DFT-PBEsol run on (100)-oriented Mo finished: ε_d − E_F of surface-layer Mo = -0.02 eV